Computed values

Within r²SCAN+rVV10, P63/mmc AuSn(10-10) on Pmc21 AlInN2(010) [wurtzite (10-10)] is found to have a d$_{min}$ (film–substrate) of 2.15 Å and an interface dipole (ID) of 0.22 eV.
Within r²SCAN+rVV10, C2/m CuAl(001) on Fm-3m SrSe(100) is found to have a d$_{min}$ (film–substrate) of 2.47 Å and an interface dipole (ID) of 1.58 eV.
Within r²SCAN+rVV10, the CrB-type TaB (010)/monoclinic Ta$_2$O$_5$ (111) interface is found to have a d$_{min}$ (film–substrate) of 1.91 Å and an interface dipole (ID) of 0.25 eV.
the tetragonal TaO$_2$ (100)/orthorhombic MoO$_3$ (100) interface was studied in r²SCAN+rVV10, where its d$_{min}$ (film–substrate) equals 1.86 Å and its interface dipole (ID) equals -1.29 eV.
the cubic ZrN (100)/monoclinic Cu$_2$SiSe$_3$ (010) interface was studied in r²SCAN+rVV10, where its d$_{min}$ (film–substrate) equals 2.72 Å and its interface dipole (ID) equals -2.71 eV.
the bcc Cr (100)/InSe (0001) [P6$_3$/mmc] interface was studied in r²SCAN+rVV10, where its d$_{min}$ (film–substrate) equals 2.49 Å and its interface dipole (ID) equals -1.36 eV.
the cubic RuAl (100)/tetragonal BaS$_3$ (001) interface was studied in r²SCAN+rVV10, where its d$_{min}$ (film–substrate) equals 2.27 Å and its interface dipole (ID) equals -0.38 eV.
Within r²SCAN+rVV10, the tetragonal PaAs$_2$ (001)/cubic SrS (100) interface is found to have a d$_{min}$ (film–substrate) of 3.19 Å and an interface dipole (ID) of 0.73 eV.
Within r²SCAN+rVV10, the zinc-blende BeTe (110)/SiO$_2$ (100) [P4$_1$2$_1$2] interface is found to have a d$_{min}$ (film–substrate) of 1.44 Å.
the cubic TmAu (110)/cubic Gd$_2$O$_3$ (110) interface was studied in r²SCAN+rVV10, where its d$_{min}$ (film–substrate) equals 2.11 Å and its interface dipole (ID) equals 2.20 eV.
the hexagonal MnBi (10$\bar{1}$0)/orthorhombic antiperovskite Sr$_3$SiO (100) interface was studied in r²SCAN+rVV10, where its d$_{min}$ (film–substrate) equals 3.38 Å and its interface dipole (ID) equals 2.25 eV.
the cubic TiIr$_3$ (111)/rosiaite-type PbSb$_2$O$_6$ (11$\bar{2}$0) interface was studied in r²SCAN+rVV10, where its d$_{min}$ (film–substrate) equals 1.93 Å and its interface dipole (ID) equals 0.08 eV.
Within r²SCAN+rVV10, the tetragonal TiAl (110)/tetragonal Ga$_2$AsP (100) [zincblende (110)] interface is found to have a d$_{min}$ (film–substrate) of 2.43 Å and an interface dipole (ID) of -0.46 eV.
the L12 VIr$_3$ (111)/hexagonal LiO (0001) interface was studied in r²SCAN+rVV10, where its d$_{min}$ (film–substrate) equals 2.60 Å and its interface dipole (ID) equals 2.46 eV.
Within r²SCAN+rVV10, Fm-3m CoSi2(110) on Pnma SrTa2O6(001) is found to have a d$_{min}$ (film–substrate) of 1.69 Å and an interface dipole (ID) of 1.50 eV.
Within r²SCAN+rVV10, P4/mmm MnIr(101) on I41/amd NbBO4(110) is found to have a d$_{min}$ (film–substrate) of 1.91 Å.
Within r²SCAN+rVV10, the hcp Os (10$\bar{1}$0)/scheelite CaWO$_4$ (101) interface is found to have a d$_{min}$ (film–substrate) of 2.10 Å and an interface dipole (ID) of 1.97 eV.
the cubic FeCo (110)/orthorhombic Sb$_2$S$_3$ (100) interface was studied in r²SCAN+rVV10, where its d$_{min}$ (film–substrate) equals 2.17 Å and its interface dipole (ID) equals 0.32 eV.
the hexagonal TaB$_2$ (10$\bar{1}$1)/cubic Gd$_2$O$_3$ (110) interface was studied in r²SCAN+rVV10, where its d$_{min}$ (film–substrate) equals 1.47 Å and its interface dipole (ID) equals 2.32 eV.
Within r²SCAN+rVV10, the anti-ThCr2Si2-type La$_2$BiO$_2$ (103)/cubic InSb (110) interface is found to have a d$_{min}$ (film–substrate) of 2.22 Å and an interface dipole (ID) of -0.47 eV.
the pyrite-type PdAs$_2$ (110)/orthorhombic Ag$_2$SO$_4$ (011) interface was studied in r²SCAN+rVV10, where its d$_{min}$ (film–substrate) equals 2.34 Å and its interface dipole (ID) equals -0.50 eV.
the trigonal Ta$_2$C (01$\bar{1}$1)/orthorhombic perovskite NaMgF$_3$ (001) interface was studied in r²SCAN+rVV10, where its d$_{min}$ (film–substrate) equals 2.10 Å and its interface dipole (ID) equals 0.99 eV.
Cmcm TiSi2(010) on Pcca BiGaO3(100) was studied in r²SCAN+rVV10, where its d$_{min}$ (film–substrate) equals 1.78 Å and its interface dipole (ID) equals 0.13 eV.
the hexagonal TaB$_2$ (10$\bar{1}$1)/rock-salt NiO (100) interface was studied in r²SCAN+rVV10, where its d$_{min}$ (film–substrate) equals 2.12 Å and its interface dipole (ID) equals 0.33 eV.